regular Ga atom (as a self-trapping site) near the interface of amorphous Al2O3 on amorphous InGa3Zn2O8, 1.1 Å into the amorphous InGa3Zn2O8 from interface 1, at a site bonded to 4 O, Fermi level at the VBM of amorphous InGa3Zn2O8; r²SCAN (remark: one site in one model; not checked against measurements); E_f(0) vs. as-built neutral site 0.00 eV